First-principles data

crystal & system & theory & remark & result \\
\hline
Si(100)-(2×1), with one H on each dimer atom & reaction Si-H* + Al(acac)3 → Si-Al(acac)2* + Hacac (ligand exchange on a hydrogen-ended surface), 1.18 nm² cell & r2SCAN+rVV10 & crowded by its periodic images & saddle-point distance R(H···O) of the bond formed in the reaction 1.04 angstrom; saddle-point distance R(Al···Si) of the bond formed in the reaction 3.21 angstrom; TS bond length of the scissile Si-H bond 2.18 angstrom; transition-state Al-O bond length, shorter of the two bonds broken 1.98 angstrom; transition-state Al-O bond length, longer of the two bonds broken 3.62 angstrom \\
otherwise hydrogen-terminated AlN(0001) 2×2 surface with nitrogen adatoms & reaction OH* + H* → H2O(g) (recombinative desorption) at an adatom and the nearest rest atom (N-H and Al-OH), in-plane supercell area 1.00 nm² & r2SCAN+rVV10 & the saddle may be that of another motion & TS distance between the H and O atoms that become bonded 0.98 angstrom; TS bond length of the N–H bond that is cleaved 2.75 angstrom; TS bond length of the Al–O bond that is cleaved 1.95 angstrom; lower limit of the transition-state imaginary frequency 160 cm⁻¹ \\
hydroxylated α-Al2O3(0001), with 15.3 bridging OH per nm² & reaction O-H* + O-Zn(OH)* → (O)2Zn* + H2O (condensation; following O-H* + ZnMe2 → O-ZnMe* + CH4 and then O-ZnMe* + H2O → O-Zn(OH)* + CH4; the grafted Zn is bonded to one O and two OH of the surface), 1.37 nm² cell & r2SCAN+rVV10 & - & saddle-point distance R(H···O) of the bond formed in the reaction 1.24 angstrom; TS bond length of the scissile O-H bond 1.23 angstrom; TS bond length of the scissile Zn-O bond 1.95 angstrom; lower limit of the transition-state imaginary vibrational frequency 703 cm⁻¹ \\